Simulation summary

According to PBE, ScInO3 (R3c) (-3% biaxial strain in the (0001) plane) has a lowest optical phonon at the zone centre (negative if imaginary) of 136.7 cm⁻¹.